Computed values

Compound & Space group & Method & Calculated E_g (direct) [eV] & Calculated E_g^SOC [eV] \\
\hline
CsLuS₂ & P6₃/mmc & HSE06 hybrid DFT & 3.88 & 3.03 \\